{"formula": "the gas-phase reaction SbI2 → SbI + I", "xc": "a collision-limit estimate on ωB97M(2)//PBE0-D3(BJ)", "remark": "not checked against measurements", "log10 of an upper bound on the high-pressure rate constant in s⁻¹ at 200 °C": -6.8, "log10 of an upper bound on the high-pressure rate constant in s⁻¹ at 300 °C": -2.9, "log10 of an upper bound on the high-pressure rate constant in s⁻¹ at 400 °C": -0.2}
{"formula": "BN", "sg": "F-43m", "case": "C on N's site next to a vacancy of N, charge 0, atom: N with 4 B at 1.55 to 1.58 Å, 2.6 Å from the defect", "xc": "DFT (r2SCAN)", "QTAIM atomic charge of N in the ground state [e]": -2.19, "change in N Bader charge relative to the perfect crystal [e]": 0.00}
{"formula": "amorphous Si3N4 surface with 4.3 NH2 nm⁻² and 4.3 NH nm⁻²", "case": "reaction N-H* + HfCp(NMe2)3 → N-Hf(C5H5)(NMe2)2* + HNMe2 (HfCp(NMe2)3 = (cyclopentadienyl)tris(dimethylamido)hafnium) at a full inhibitor layer of benzotriazole (bound by benzotriazole + NH2* → C6H4N3* + NH3; 3.4 per nm²), less one molecule per cell,, 10 Pa gas pressure, 1.16 nm² cell", "xc": "transition-state theory on optB88-vdW//r²SCAN+rVV10", "remark": "not checked against measurements; its edge-sharing tetrahedra may be unusually reactive; one patch of a glass that a learned potential made; the slab has a lower form; with estimated vibrations", "base-10 logarithm of the per-site net rate in s⁻¹ at 150 °C, assuming no competing reactions": -12.1, "base-10 logarithm of the per-site net rate in s⁻¹ at 250 °C, assuming no competing reactions": -11.0, "base-10 logarithm of the per-site net rate in s⁻¹ at 350 °C, assuming no competing reactions": -10.2}
{"formula": "α-cristobalite SiO2(101) with 4.9 single silanols per nm²", "case": "Br atom (bonded to Hf; accepting an H bond from O; one of 4 alike) of intact adsorbed HfBr4, coverage 0.61 per nm²", "xc": "PBEsol ΔSCF on r²SCAN+rVV10 geometries", "remark": "not checked against measurements", "ΔEB(Br 3d5/2) relative to Hf-bonded Br in HfBr4 gas [eV]": -1.65}
{"formula": "YF3(010) surface", "case": "reaction Y(CH3)2* + F* → Y vacancy + YF(CH3)2(g) at a top Y atom (originally bonded to 8 F), in-plane supercell area: 1.66 nm2", "xc": "RPBE//r²SCAN+rVV10", "remark": "not checked against measurements", "desorption energy (E_des) of the etch product [eV]": 2.84}
{"formula": "otherwise clean Si(001)-2×1, with its top layer of Ge", "case": "reaction C2H5* → H* + C2H4(g) (β-hydride elimination; the group's β H atom goes to a surface Ge atom that is two bonds from its site) at the two atoms of one dimer (Ge-C2H5 and Ge-H), 2.36 nm² cell", "xc": "r²SCAN+rVV10", "remark": "a state with two lone dangling bonds may have a lower, spin-polarized form; its electronic state is in doubt", "zero-point vibrational contribution to the energy of reaction to the separated products [eV]": -0.18}
{"formula": "α-germanium(II) telluride", "case": "interstitial Ni atom", "xc": "r²SCAN+rVV10", "dNN(Ni–Ge) at q = 0 [Å]": 2.32}
{"formula": "InGaZnO4", "sg": "P2/m", "case": "Li on Zn's site next to a vacancy of O, with its cations ordered, on the O site with 3 In + 1 Zn neighbours at a mean 2.12 Å, net spin 0 μB at charge +1 and 1 μB at charge 0, in a metastable form at charge +1", "xc": "HISS", "remark": "one charge is never the lowest (negative U); this method missed its lab check", "ε(+1/0) − Ev [eV]": 3.59, "Ec − ε(+1/0) [eV]": 0.45}
{"formula": "an N dangling bond (backed by two Si) near the interface of nitrided SiO2 on Si(001)", "case": "1.9 Å into the amorphous SiO2 from interface 2, total charge +1, reaction: N-H → bare N + H in a nearby bond", "xc": "HISS + transition-state theory with a kT/h prefactor", "remark": "one path at one site in one model; a carrier stays in the bands, so the reacting atoms have another charge; not checked against measurements", "log₁₀ of the forward reaction rate (s⁻¹) including zero-point energy at 125 °C": -39.0, "log₁₀ of the forward reaction rate (s⁻¹) including zero-point energy at 400 °C": -17.6, "log10(k_reverse [s⁻¹]) at 125 °C, incl. ZPE": 1.0, "log10(k_reverse [s⁻¹]) at 400 °C, incl. ZPE": 6.1}
{"formula": "pentatungsten trisilicide", "sg": "No. 140", "case": "W-on-Si antisite defect, Si 4a site", "xc": "PBEsol + dilute-defect thermodynamics", "remark": "not checked against measurements", "effective defect formation energy in the stoichiometric compound at low temperature [eV]": 1.60}
{"formula": "monoclinic hafnium dioxide", "case": "In atom occupying a Hf lattice site paired with a missing O atom, charge +2, spin 1/2, on the O site with 3 Hf at a mean 2.08 Å, about C1 symmetry, nucleus: Hf with 7 O at 2.04 to 2.27 Å, 2.27 Å from the atom with the most spin", "xc": "PBEsol on HSE06 geometries", "spin density integrated over the atom's Voronoi cell [electrons]": -0.009}
{"formula": "bare Ir(111) slab", "case": "O atom (bonded to H and C, and to Ir of the surface; donating an H bond to O) of intact adsorbed acetylacetone (enol), surface coverage 0.98 nm⁻²", "xc": "r²SCAN+rVV10", "bonded O–H distance [Å]": 1.01, "bonded O–C distance [Å]": 1.41, "length of the O-Ir bond to the substrate [Å]": 2.36, "hydrogen-bond distance from the donated H to the O acceptor [Å]": 1.60, "height relative to the topmost heavy atom of the surface before adsorption [Å]": 2.3}